compound & space group & system & theory & remark & result \\
\hline
Al$_{2}$Cu & I4/mcm, #140 & F hopping between interstitial positions & r2SCAN+rVV10 on rescaled r2SCAN geometries & not checked against measurements & activation barrier for 3D migration neglecting zero-point vibrational energy 1.41 eV; migration energy E$_{m}$ for three-dimensional diffusion including r2SCAN ZPE 1.39 eV \\
amorphous SiO2 with 4.1 Si-CH3 per nm² & - & C atom (in C3H6O; bonded to O and 2 C, and to C of the surface) of reacted acetone (turned into C4H9O (with CH3 from the slab, on Si)), coverage 0.69 per nm² & HSE06 ΔSCF on r2SCAN+rVV10 geometries & not checked against measurements; one small patch, and a learned potential made the glass; other products may be lower & core-level C 1s binding-energy shift (relative to C bonded to O and 2 C in gaseous acetone) -1.82 eV \\
H$_{2}$O$_{2}$(aq) + Zn(OH)(OGa(OH)$_{2}$(H$_{2}$O))(H$_{2}$O)$_{2}$(aq) → Ga(OH)$_{2}$(OOH)(H$_{2}$O)(aq) + Zn(OH)$_{2}$(H$_{2}$O)$_{2}$(aq) & - & undissociated molecules at 1 mol/L in pure water, no explicit solvent & ωB97M-V/C-PCM//B3LYP-D4 & checked against only a few measurements & Gibbs free energy change for the reaction at 25 °C 96.6 kJ/mol \\
4H-SiC & - & vacancy–P complex (VSi–PSi), 4H polytype, charge -1, spin 1, on the hexagonal site of Si and the quasi-cubic site of Si, about Cs symmetry, nucleus: Si with 4 C at 1.83 to 1.92 Å, 1.83 Å from the atom with the most spin, mean of 2 alike & PBEsol on HSE06 geometries & - & local spin population from Voronoi analysis 0.020 electrons \\
gaseous FeCl⁺ & - & cation of: iron monochloride & ωB97M-V//ωB97X-D3(BJ) & - & GS spin multiplicity 5 \\
*CH$_{2}$CCHCCH → *CH$_{2}$CCH + *CHC on the Al-terminated (100) facet of RuAl & - & - & RPBE//rev-vdW-DF2 & - & activation energy from the adsorbed reactant 1.18 eV; E$_{TS}$ − E(gas-phase reactant) -0.60 eV \\
reaction Ti(CH3)Cl3* + Si* → Ti(CH3)Cl2* + SiCl* on Si-terminated C49-TiSi2(021) (axes a < c < b) & - & - & harmonic transition-state theory on RPBE//rev-vdW-DF2 & - & log10 k$_{fwd}$ (s⁻¹ per site, unit coverages) at 200 °C 6.0; log10 k$_{fwd}$ (s⁻¹ per site, unit coverages) at 300 °C 7.0; log10 k$_{fwd}$ (s⁻¹ per site, unit coverages) at 400 °C 7.7 \\
N on O's site in amorphous In-Ga-Zn oxide (In:Ga:Zn = 1:1:4) & - & at an O site originally bonded to Zn at 1.91 Å, Zn at 1.95 Å, Zn at 1.96 Å, In at 2.18 Å & r²SCAN & a learned potential made the glass; not checked against measurements, and a related check on crystals missed; one site in one model; in a larger cell the conduction band may take its electrons & O-vacancy filling reaction energy vs. ½N$_{2}$ (q$_{empty}$ = 0, q$_{filled}$ = -1, E$_{F}$ at CBM, favorable below zero) 0.94 eV; O-vacancy filling reaction energy vs. ½N$_{2}$ (q$_{empty}$ = +2, q$_{filled}$ = -1, E$_{F}$ at CBM, favorable below zero) 1.10 eV \\
amorphous In-Ga-Zn-O (In:Ga:Zn = 4:1:1) & - & In atom (neighbours O at 2.05, 2.09 and 2.14 Å; nearest metal Zn at 3.14 Å; 1.86 Å from the defect) with the most spin in its sphere at an O vacancy holding one H (charge 0; as H on metal; the missing O was bonded to 1 In and 2 Ga; nearest metals In at 1.9 Å, Zn at 2.0 Å, In at 2.4 Å, In at 2.5 Å and Ga at 3.4 Å) & r²SCAN & a learned potential made the glass; the structure isn't a minimum in HSE06; this form is never the stable one in HSE06 & s-channel spin population in the atom's projector augmented-wave sphere 0.113 electrons; p-orbital spin population in the atom's PAW sphere 0.093 electrons; d spin density integrated over the atom's PAW sphere -0.001 electrons \\
a-Si$_{3}$N$_{4}$ with 4.3 NH$_{2}$/nm² and 4.3 NH/nm² & - & reaction N-H* + HfCl4 → N-HfCl3* + HCl at a full inhibitor layer of benzoic acid (bound by PhCOOH + NH2* → C7H5O2* + NH3; 4.3 per nm²), less one molecule per cell,, 1.16 nm² cell, gas at 10 Pa & transition-state theory on optB88-vdW//r2SCAN+rVV10 & not checked against measurements; its edge-sharing tetrahedra may be unusually reactive; one patch of a glass that a learned potential made; the slab has a lower form; with estimated vibrations & k$_{B}$ T² d ln k/dT for the reaction from the adsorbed state at 250 °C 1.62 eV; decadic logarithm of the rate coefficient in s⁻¹ for reaction out of the adsorbed state at 250 °C -4.9; log10 of the rate constant of the reverse reaction in s⁻¹ at 250 °C 11.0; log10 of the reaction probability at 250 °C -15.1 \\
HCN adsorbed on Si-terminated NiSi2(111) & - & - & rev-vdW-DF2 & this method missed its lab check & surface binding energy of the adsorbate, E$_{b}$ (negative if bound) -0.84 eV; formation energy w.r.t. CH$_{4}$(g) + NH$_{3}$(g) + H$_{2}$(g) 2.38 eV \\
the gas-phase reaction Al(dmap)Cl2 → AlHCl2 + CH3N(CH3)CH2C(CH3)O & - & dmap: 1-dimethylamino-2-propoxide & r2SCAN+rVV10//PBE0-D3(BJ) & not checked against measurements & Δ$_{r}$H(298 K) 323.4 kJ/mol \\
the gas-phase silylation Nb(CH3O)5 + Si2H6 → Nb(CH3O)4(SiH3) + SiH3OCH3 & - & - & PBE0-D3(BJ)//ωB97X-D3(BJ) & not checked against measurements & Δ$_{r}$H(298 K) 27.9 kJ/mol \\
formation of the AsH$_{2}$⁺/NH$_{2}$⁻ ion pair in electron collisions with free AsH$_{2}$(NH$_{2}$) molecules & - & - & B2GP-PLYP-D3(BJ)//ωB97X-D3(BJ) & not checked against measurements & thermochemical threshold at 0 K 11.36 eV \\
Σ41 (338)[1-10] symmetric tilt grain boundary in bcc Nb & - & - & r²SCAN & this method missed its lab check & E$_{GB}$ 0.932 J m⁻²; areal excess volume 0.19 Å \\
gaseous ZnCl(O2CH) & - & name: chloro(formato)zinc & binary-encounter-Bethe (BEB) theory on Hartree-Fock orbitals with an ωB97M-V threshold & not checked against measurements & electron-impact ionisation rate coefficient for Maxwellian electrons at kT = 2 eV 1.4e-16 m³/s; electron-impact ionisation rate coefficient for Maxwellian electrons at kT = 3 eV 1.3e-15 m³/s; electron-impact ionisation rate coefficient for Maxwellian electrons at kT = 5 eV 1e-14 m³/s; electron-impact ionisation rate coefficient for Maxwellian electrons at kT = 10 eV 5.8e-14 m³/s \\
BN & F-43m, #216 & interstitial Al ($\mathrm{Al_{i}}$) & r2SCAN with HSE06 band edges & a lower state may be missing; the guest may have taken a host atom's site; the host's gap may be too narrow & trap level E$_{t}$ − E$_{v}$ (0/+) 3.60 eV; trap depth E$_{c}$ − E$_{t}$ (0/+) 2.19 eV \\
H/Ru(0001) (1 ML, fcc hollow) & - & N atom (bonded to 2 C and Hf; N-C 1.45 Å, N-Hf 2.14 Å) of intact adsorbed Hf(NMe2)4, coverage 0.99 per nm² & PBEsol ΔSCF on r2SCAN+rVV10 geometries & its lab check passed, but had no case like this; partly dissociated, with a bond stretched by over 18%; a bond of the surface opens & N 1s XPS peak position on a Fermi-referenced binding-energy scale calibrated with one measured line 397.45 eV \\
the gas-phase dissociative ionization e⁻ + Si(O)MeF → SiOF⁺ + CH3 + 2 e⁻ & - & - & PBE0-D3(BJ)//ωB97X-D3(BJ) & not checked against measurements & thermochemical threshold at 0 K 13.92 eV \\
amorphous indium-zinc oxide (1:3 In:Zn) & - & Zn atom (with a share of the trapped electrons; neighbours O at 1.98, 1.99 and 2.06 Å; nearest metal Zn at 2.51 Å; 1.91 Å from the defect) at an O vacancy (charge 0; the missing O was bonded to 4 Zn; nearest metals Zn at 1.5 Å, Zn at 1.9 Å, Zn at 2.2 Å, Zn at 2.3 Å and Zn at 3.3 Å) & LAK on r2SCAN geometries & such values missed their lab check; a learned potential made the glass; includes a lasting rearrangement of the glass & nuclear quadrupole coupling constant C_Q of ⁶⁷Zn 18.0 MHz; EFG tensor asymmetry 0.32 \\
gas-phase reaction BCl2(NSi2H6) → BCl2 + NSi2H6 & - & NSi2H6: disilylamido & CCSD(T)//PBE0-D3(BJ) & not checked against measurements & bond strength as the dissociation enthalpy at T = 298 K 570.1 kJ/mol \\
amorphous HfO$_{2}$ at zero adsorbate coverage & - & etch step PF3(g) → F (on 1 Hf) + PF2 (on 1 O) (PF3 breaking its P-F bond), 1.19 nm² cell & transition-state theory on HSE06-D3(BJ)//r2SCAN+rVV10 & not checked against measurements; a lower path may exist; one patch of a glass that a learned potential made & log10 of the rate of passing over the activation barrier in s⁻¹ per available site, gas reactant at 1 Torr, 600 °C 4.6; log10 of the kinetic constant in s⁻¹ for the adsorbed molecule passing over the barrier at 25 °C 9.6; log10 of the kinetic constant in s⁻¹ for the adsorbed molecule passing over the barrier at 250 °C 10.7; log10 of the kinetic constant in s⁻¹ for the adsorbed molecule passing over the barrier at 600 °C 11.4 \\
the gas-phase ion-pair formation e⁻ + PO2(OH) → PO2⁺ + OH⁻ + e⁻ & - & - & r2SCAN-D4//ωB97X-D3(BJ) & not checked against measurements & thermochemical threshold at 0 K 13.60 eV \\
interstitial H at the Σ3 (111)[1-10] symmetric tilt grain boundary in CsCl-type NiAl & - & 1.76 solute atoms per nm² & r²SCAN & - & d$_{min}$(H-Ni) 1.59 Å; Bader-analysis charge state of the hydrogen solute (negative = electrons gained) -0.56 e; GB expansion along the plane normal, referenced to the clean GB 0.04 Å \\